Computed values

Q: What does revPBE0 give for a neutral Sb vacancy in In3AlP2Sb2 (Fmm2) (32-atom cell)?
A: The calculated largest energy gap near the Fermi level is 0.918 eV, the calculated energy separation between the highest filled and lowest empty states is 0.918 eV, the net spin magnetic moment per cell is 1 μ_B and the largest on-site spin moment is 0.181 μ_B.

Task: estimate the SCAN+rVV10 result for the (110) surface of Pb2HgO2Cl2 (C2/m) (3.7 Å film) (remark: doubtful: it includes the strain energy of another functional's geometry).
Answer: surface formation energy 0.4 J/m2

Measurements on Ga (phase not stated) find a work function of 4.2 eV (polycrystal or average over low-index faces).
Task: estimate the r2SCAN meta-GGA result for body-centered tetragonal Ga (001) (slab thickness = 11.2 Å) (remark: doubtful).
Answer: work function φ 4.1 eV

Q: What does TM give for a neutral C vacancy (next to 6 Ti) in Ti7TaC4 (R3m) (24-atom cell)?
A: The electronic DOS in a window of about ±0.4 eV centered on the Fermi energy is 0.720 states/eV per atom.